Calculated properties

According to r2SCAN meta-GGA, table salt (NaCl) (No. 225) (under uniaxial tension along [111], all other stress components relaxed) has a transverse strain (along [1-10], at 15% tensile strain) of -2.9 %, a transverse strain (along [1-10], at 17.5% tensile strain) of -3.1 % and a transverse strain (along [1-10], at 20% tensile strain) of -3.3 %. According to r2SCAN meta-GGA, an ordered alloy with Te on 1 of 16 W sites in W (Im-3m) (neutral W15Te cell of symmetry Pm-3m, in tension along [100], other stresses relaxed) has a transverse strain (perpendicular to the load and to [010], at 15% tensile strain) of -4.8 %, a transverse strain (perpendicular to the load and to [010], at 16.2% tensile strain) of -5.2 % and a transverse strain (perpendicular to the load and to [010], at 17.5% tensile strain) of -5.7 %.